r2SCAN run on CaB6 in Pm-3m, (110) surface, 14.7 Å film finished: nearest-neighbor distance averaged over all atoms = 1.857 Å, film thickness measured between the outermost atomic centers = 13.41 Å, smallest interatomic separation = 1.637 Å
PBE run on RbBa2PCl2 in P-6m2 (remark: doubtful: it includes the strain energy of another functional's geometry) finished: formation energy = -1.7 eV per atom
mBJ run on beta-Si3N4, Al_Si, x_Al = 16.7% (remark: doubtful) finished: M_tot per cell = 1 μB
PET-OMat-S (machine-learned potential) run on ordered Al0.5In0.5P0.5As0.5 in No. 6 finished: average volume per atom = 25 Å³/atom
rSCAN run on ordered TiTa0.5Nb0.5Al6 in No. 47, neutral Ta_Ti, 32-atom supercell, elemental reference states (remark: doubtful: it includes the strain energy of another functional's geometry) finished: E_form = 0.2 eV
LDA run on hcp Fe(0001) surface, 3.8 Å slab (remark: doubtful) finished: nearest-neighbor distance averaged over all atoms = 2.246 Å, film thickness measured between the outermost atomic centers = 1.765 Å, smallest interatomic separation = 2.246 Å
LDA run on AlSb, (11-20) slab, ≈11-Å-thick layer finished: computed band gap Eg = 1.1 eV
PBE run on BiInSe3, neutral V_Se (next to 1 Bi and 2 In) in a sheet, simulation box of 20 atoms (remark: doubtful) finished: M_tot per cell = 0.222 μB, largest local spin magnetic moment μ_spin = 0.077 μB
PET-OMat-S (machine-learned potential) run on Ga3B3AsSb5 in No. 8 finished: Voigt–Reuss–Hill shear modulus = 38.91 GPa, Hill-averaged Young's modulus = 97.07 GPa, maximum zone-centre vibrational frequency of the computational cell = 538.0 cm⁻¹
rev-vdW-DF2 run on ordered GaTe0.5Se0.5 in No. 160, -1.2% biaxial strain in the (0001) plane, indexed on the ordered cell finished: lattice parameter a = 3.913 Å, c-axis lattice parameter = 24.81 Å
PBE run on IrCu(110) surface in No. 123, 15.0 Å slab finished: density of states within about 0.2 eV of the Fermi energy = 1.602 states/eV per atom
LDA run on CrS2(110) surface in No. 122, 9.0 Å slab finished: net magnetic moment μ = 0.7 μB/atom
PBE+D3(BJ) run on Si2CGe(11-20) surface in No. 160, 5.3 Å slab finished: density of states within about 0.2 eV of the Fermi energy = 0.514 states/eV per atom
r2SCAN run on BaZnOS in No. 63, In_Zn, x_In = 25% finished: lattice parameter a = 4.166 Å, b = 12.81 Å, c-axis lattice parameter = 6.139 Å, average of the 2 shortest interatomic distances from the doping site = 2.141 Å, ΔV_atom/V_atom = 4.841 %
rSCAN run on CuAl4 in Immm, (110) surface, 9.0 Å film finished: work function φ = 4.0 eV
LDA (VWN) run on SnPtS4 in No. 12 finished: computed lowest direct band-gap energy E_dir = 1.237 eV
PBE run on ordered Ga0.5Al0.5N in No. 156, Pb_Ga, 1/9 substitution finished: M_tot per cell = 0.924 μB, largest local spin magnetic moment μ_spin = 0.168 μB
r2SCAN run on Ti2ZrCN2(110) surface in No. 139, 8.8 Å slab finished: surface energy = 1.2 J m⁻²
LAK run on GeBi2Te4 in R-3m, sheet, 2 layers finished: IP = 5.0 eV
PBEsol run on Nb2W2Mo(100) surface in No. 12, 12.9 Å slab finished: density of states within about 0.2 eV of the Fermi energy = 0.610 states/eV per atom
LAK run on WMoO6 in Pmc21, sheet, 1 layer finished: electron band mass = 0.51 m_e
MACE-MPA-0 (machine-learned potential) run on ordered Ga0.5Al0.5P0.25As0.75(11-20) surface in No. 160, 9.8 Å slab finished: surface energy = 0.6 J m⁻²
r2SCAN run on ordered Mg3Sb1.5As0.5 in No. 166 finished: formation energy = -0.4 eV per atom
PBE run on CoNiAl2(001) surface in No. 4, 9.1 Å slab (remark: doubtful: it includes the strain energy of another functional's geometry) finished: surface energy = 2.5 J m⁻²
PBE run on InBi, (100) slab, thickness of about 12 Å, with substitution of the outermost Bi by Sb finished: work function φ = 4.2 eV
PBE run on GeSi2N4 in P21/m, Ga substituting for Si (site 1 of 2), 1 in 8 (remark: doubtful: the moment doesn't fit the electron count, so bands are partly filled on this k-mesh) finished: M_tot per cell = 0.713 μB, largest local spin magnetic moment μ_spin = 0.243 μB
PBEsol run on NaSnP(11-20) surface in No. 186, 9.8 Å slab finished: CBM depth below vacuum = 3.6 eV
PBE+D3 run on rock-salt InN, Si_N, x_Si = 25% (remark: doubtful) finished: density of states within about 0.4 eV of the Fermi energy = 0.467 states/eV per atom
optB88-vdW run on orthorhombic PtSi(010) surface, 5.4 Å slab finished: density of states within about 0.2 eV of the Fermi energy = 0.394 states/eV per atom
RPBE run on SnHf3O8 in No. 12 (remark: doubtful: it includes the strain energy of another functional's geometry) finished: formation energy = -2.8 eV per atom
r2SCAN run on Ti3Nb3Bi2 in R32, (10-10) surface, 8.7 Å film finished: work function φ = 3.7 eV
PW91 run on In2NP(11-20) surface in No. 156, 7.8 Å slab finished: CBM depth below vacuum = 4.6 eV